Calculated properties

| Crystal | Case | Method | Remark | Surface energy (mean of both faces, relative to the crystal and free HCl at 0 K) [J/m²] | Energy relative to the bulk monoclinic (P21/c) phase and free HCl at 0 K [meV per cation] | Energy change from the bare film (per HCl taken up, negative if favorable) [eV] |
|---|---|---|---|---|---|---|
| a free-standing (111) film of 5 cation layers cut from monoclinic (P21/c) Hf0.5Zr0.5O2 | Hf and Zr in alternate planes, with 3 HCl taken up on each face per 49 Å² cell | PBEsol on r2SCAN+rVV10 geometries | not checked against measurements | 0.01 | 3.3 | -1.354 |